Calculated properties

Q: What does DFT (PBEsol) give for Ge$_{2}$NPO [Cc, #9] ((001) biaxial strain, ε$_{∥}$ = +3.6%, ε$_{⊥}$ = 0)?
A: The average electron effective mass is 0.27 m_e.

Q: What does DFT (PBEsol) give for Zr$_{3}$Mo$_{4}$CrN$_{8}$ [P3m1, #156] (ε_[0001] = +1.6%, uniaxial) (remark: doubtful)?
A: The volume per atom is 10.4 Å³/atom.

Q: What does DFT (PBEsol) give for Pb$_{2}$ZrGeO$_{6}$ [Amm2, #38] ((100) biaxial strain, ε = -1.2%) (remark: without LO-TO splitting)?
A: The maximum zone-center phonon frequency (no LO-TO splitting) is 731 cm^-1.

Q: What does DFT (PBE) give for Bi2RuAlO6 [P4/mmm]?
A: The magnetization M is 0.10 Bohr magnetons per atom.

Task: estimate the DFT (PBEsol) result for BiSbSe$_{3}$ [C2/m, #12] (remark: doubtful: it includes the strain energy of another functional's geometry).
Answer: formation energy -0.27 eV per atom

Task: estimate the RPBE result for BiSn [Fm$\bar{3}$m, #225] (ε_[110] = +1%, uniaxial) (remark: doubtful: the k-mesh, or the interpolation on it, may be too coarse).
Answer: density of states within about 0.2 eV of the Fermi energy 0.644 states/eV per atom and average Fermi velocity 12.29 10⁵ m/s

Q: What does DFT (PBEsol) give for Mg$_{2}$CdZnS$_{4}$ [P3m1, #156] (cell parameters taken from Mg$_{2}$CdZnSe$_{4}$)?
A: The Debye temperature Θ$_{D}$ from the average sound velocity is 304.0 K.

Task: estimate the MACE-MPA-0 (machine-learned potential) result for HfTa2C3 [I4/mmm].
Answer: lowest zone-center optical phonon frequency (negative if imaginary) 125.6 cm^-1

Task: estimate the DFT (PBE) result for Ni$_{2}$Fe$_{3}$ [Immm, #71].
Answer: calculated density 8.280 g/cm³, average nearest-neighbor distance ⟨d$_{NN}$⟩ 2.516 angstrom, cell parameter a 2.518 angstrom, b 3.548 angstrom, unit-cell edge length c 12.79 angstrom and mean distance between the nickel site and the 8 closest atoms 2.517 angstrom

Task: estimate the DFT (PBE) result for cubic lutetium pyrogermanate.
Answer: theoretical E$_{gap}$ 3.24 eV

Task: estimate the DFT (PBE) result for Na2Bi2S3Se [Imm2] (-1.6% uniaxial strain along [001]).
Answer: elastic strain energy 1.315 meV/atom and uniaxial stress σ (positive in tension) -1.009 GPa

Q: What does DFT (PBEsol) give for zinc silicon nitride [R3m, #160] ((0001) biaxial strain, ε = -1.6%)?
A: The cell parameter a is 3.010 angstrom, the unit-cell edge length c is 15.62 angstrom, the calculated density is 4.938 g/cm³, the average nearest-neighbor distance ⟨d$_{NN}$⟩ is 1.769 angstrom, the shortest bond length from N to its first coordination sphere is 1.648 angstrom and the longest center-to-vertex distance in the N coordination polyhedron is 2.085 angstrom.

Task: estimate the hybrid DFT (HSE06) result for Sb2Te3 [C2/m].
Answer: theoretical direct gap E$_{g}$,dir 0.549 eV

Task: estimate the DFT (PBEsol) result for CaAl$_{2}$PbO$_{6}$ [P4/mmm, #123] (external pressure of 1.5 GPa).
Answer: density of states within about 0.2 eV of the Fermi energy 0.596 states/eV per atom

Task: estimate the SevenNet-0 (machine-learned potential) result for Na3Cl2Br [P-6m2].
Answer: shear modulus (VRH average) 9.48 GPa, modulus of elasticity (Hill average) 24.76 GPa, C$_{11}$ 35.99 GPa, C$_{12}$ 14.67 GPa, C$_{13}$ 10.23 GPa and C$_{33}$ 49.90 GPa

Q: What does DFT (PBEsol) give for cubic cesium lead bromide (ε_[110] = +2.4%, uniaxial)?
A: The average electron effective mass is 0.20 m_e.